At the r²SCAN + one-dimensional multiphonon theory with HSE06 coupling level, the complex formed by vanadium incorporated on the silicon sublattice and chlorine incorporated on the carbon sublattice in 4H-SiC (P63mc, No. 186) (C(h) and Si(h) sites, total moment 2 μB at q = 0 and 3 μB at q = -1, metastable geometry at q = 0) (remark: the spin is unsure; depends on the cell's size; such values missed their lab check badly, and real capture can be far faster) shows an electron-capture cross section of the 0 charge state at 300 K, direct multiphonon process of 3.2e-14 cm².